DFT results

amorphous Ga-Zn-O with Ga:Zn = 1:2, O atom (of a hydroxyl; neighbours Ga at 1.88 Å (which has 4 O), Zn at 1.98 Å (4 O), Zn at 2.24 Å (5 O); H at 1.003 Å; 1.0 Å from the defect) at interstitial H (charge +1; as a hydroxyl; nearest metals Ga at 2.4 Å, Zn at 2.5 Å, Zn at 2.5 Å, Zn at 2.6 Å and Zn at 2.8 Å) by r2SCAN with a full core hole (remark: such values missed their lab check; a learned potential made the glass; includes a lasting rearrangement of the glass) → O K-edge onset energy relative to that of the same atom in the defect-free cell 1.94 eV, O K-edge XAS centroid shift vs. the same atom in the defect-free structure 0.97 eV
(Ca, Zr) co-substituted perovskite SrTiO3 (2 Ca on Sr sites and 2 Zr on Ti sites per 8 formula units), one quasi-random cell, stress-free by r2SCAN+rVV10 (remark: not checked against measurements; the perovskite cell's tilts and polarity may come from its cation order) → energy with respect to 0.75 SrTiO3 + 0.25 CaZrO3 in their perovskite phases 116.6 meV per formula unit
a-SiO2 at a surface coverage of 4.1 OH/nm², reaction O-H* + SiH3(NiPr2) → O-SiH2(NiPr2)* + H2 (first ligand exchange), 1.45 nm² cell by HSE06-D3(BJ)//r2SCAN+rVV10 with a ωB97M-V cluster correction (remark: r2SCAN+rVV10 missed its lab check on barriers; includes a rearrangement after desorption; one patch of a glass that a learned potential made) → largest energy rise from any state to any later state along the reaction coordinate, including product desorption 1.74 eV
Ge at a Σ = 13 (320)[001] symmetric tilt GB in face-centred cubic Cu, one solute atom per 0.69 nm² by DFT (r2SCAN) (remark: only its sign was checked against measurements) → change in Griffith work of interfacial separation per solute atom (Rice-Wang, negative if embrittling), solute kept at the site where cleavage finds it -0.62 eV, change in the Griffith work of interfacial separation due to the solute (solute left at the site where cleavage finds it) -0.14 J/m2